DFT results

compound	system	method	remark	absolute value of C_Q(¹⁷O), averaged over 4 sites [MHz]	unsigned ¹⁷O QCC (C_Q), min. over 4 sites [MHz]	upper end of the range of ¹⁷O C_Q magnitudes across 4 sites [MHz]	1σ scatter of absolute ¹⁷O C_Q values over 4 sites [MHz]
amorphous InZnO_x (In/Zn = 1/1)	O atom (of those within 4 Å) whose 1s level changes most at an O vacancy holding two H (charge 0)	r2SCAN	such values missed their lab check; a learned potential made the glass; some sites include a lasting rearrangement of the glass	2.51	1.86	3.84	0.91
amorphous In-Ga-Zn oxide (In:Ga:Zn = 5:1:6)	O atom (of those within 4 Å) whose 1s level changes most at an O vacancy holding two H (charge 0)	r2SCAN	such values missed their lab check; a learned potential made the glass; some sites include a lasting rearrangement of the glass	2.27	1.51	3.11	0.65